Calculated properties

Calculations on ScOBiS2 in No. 129 with PBE+D3(BJ)-ATM yield a hole mass (harmonic mean over directions) of 0.198 m_e. With GGA-PBE, we obtain for ScLa3O4Cl4 in No. 107 a density of 4.831 g/cm³, a mean distance to the nearest neighbour of 2.511 Å, a lattice constant a of 5.683 Å, a lattice constant c of 14.21 Å and a mean distance from the Sc site to its 4 nearest neighbours of 2.083 Å. With r²SCAN, we obtain for hcp Ag in P63/mmc a lowest optical phonon at the zone centre (negative if imaginary) of 64.57 cm⁻¹. With PET-OMat-S (machine-learned potential), we obtain for ZnFe in No. 221 a volume of 12.7 Å³/atom. Calculations on MnCuP in No. 129 with GGA-PBEsol yield a calculated band gap of 0.00 eV. Calculations on CoPt5Si2Ge in No. 38 with PET-OMat-S (machine-learned potential) yield a formation energy of -0.50 eV/atom. With SevenNet-0 (machine-learned potential), we obtain for Al2ScYN4 in No. 8 a volume of 11.2 Å³/atom. With PW91, we obtain for Nb4TaCN4 in No. 156 a calculated band gap of 0.00 eV. Calculations on CuSr2O2I2 in No. 139 with r²SCAN+D3(BJ) (remark: doubtful) yield a density of states within about 0.2 eV of the Fermi level of 0.136 states/eV per atom. Calculations on BiIn2Al2As2Sb in No. 25 (uniaxial [010] strain of -3%, laterally clamped) with GGA-PBE yield a mean distance to the nearest neighbour of 2.603 Å, a shortest distance from Al to its first shell of neighbours of 2.513 Å and a longest distance from Al to its first shell of neighbours of 2.722 Å. With PBEsol+SOC, we obtain for Zn5Ca in No. 191 a density of states within about 0.2 eV of the Fermi level of 0.335 states/eV per atom. Calculations on zinc-blende Si0.5Ge0.5 in No. 216 with GFN1-xTB (tight binding) yield a shear modulus (Hill average) of 39.03 GPa, a Young's modulus (Hill average) of 100.0 GPa, an elastic constant C11 of 114.3 GPa, an elastic constant C12 of 57.36 GPa and an elastic constant C44 of 48.22 GPa.